DFT results

Compound; Space group; System; Functional; Calculated direct gap Eg,dir [eV]
InSbGeTe4; #160; (0001)-plane biaxial strain: +2%; hybrid DFT (HSE06); 0.863
NbInO4; #216; -; hybrid DFT (HSE06); 6.023
HgO2; #205; external pressure of 15 GPa; hybrid DFT (HSE06); 1.190
BaBSe3; #1; -; hybrid DFT (HSE06); 2.132